First-principles data

A carbon–gallium defect pair (C_O–Ga_Hf) in HZO (Pc, #7) (polar orthorhombic phase, Hf and Zr in alternate (001) planes, charge 0, spin 1/2, on the O site with 2 Hf and 1 Zr at a mean 2.11 Å, about C1 symmetry, nucleus: O with 2 Zr at 2.03 to 2.16 Å and 1 Hf at 2.07 Å, 2.7 Å from the atom with the most spin) was studied in r2SCAN on HSE06 geometries (remark: this charge is never the stable one; in a test radical the isotropic part was over 25% off the all-electron value), where its Fermi contact hyperfine coupling a_iso of ¹⁷O equals -14.3 MHz and its axial component of the ¹⁷O hyperfine tensor, (A∥ − A_iso)/2 equals -5.22 MHz.
The etch step *ZnBr + HBr(g) → *ZnBr-Br + H (on 1 S), where Br is shared with Zn (HBr splitting its H-Br bond; once the site has reacted with 1 HBr) on bare cubic zinc-blende ZnS(110) (1.22 nm² surface cell) was studied in HSE06-D3(BJ)//r2SCAN+rVV10 (remark: not checked against measurements; a higher saddle may lie on the way; the saddle covers only a later part of the step; the saddle covers only part of the step), where its energy barrier for the back reaction equals 0.14 eV.